Formula, Space group, System, Functional, Result
cubic VAlSr₂O₆, Fm3̄m, keeping the Sr₂AlTaO₆ lattice, DFT-PBEsol, theoretical band gap 1.2 eV
tetragonal Ag₅ZrSb, P4/mmm, -, PET-MAD-S 1.6 (machine-learned potential), C11 71.93 GPa; C12 97.67 GPa; C13 73.18 GPa; C33 104.1 GPa; C44 8.12 GPa